## a-SiO2 slab with 4.1 surface OH per nm², bis(cyclopentadienyl)ruthenium adsorbed on a full inhibitor layer of acetic acid (bound by AcOH + OH* → C2H3O2* + H2O; 3.4 per nm²), less one molecule per cell,, in-plane cell area 1.45 nm²
optB88-vdW//r²SCAN+rVV10 results
remark: not checked against measurements; one patch of a glass that a learned potential made; the slab has a lower form
energy of molecular adsorption, with negative values meaning bound: -0.83 eV